Simulation summary

Crystal & System & Functional & Remark & Zero-point correction to the solution energy at the most stable site (from He gas) [eV] & Zero-point correction to the activation energy of permeation (from He gas) [eV] & Zero-point correction to the activation energy of diffusion [eV] \\
\hline
added helium atom in amorphous WN & mean value for the set of cells & r2SCAN & not checked against measurements; a learned potential made the glass & 0.08 & 0.10 & 0.02 \\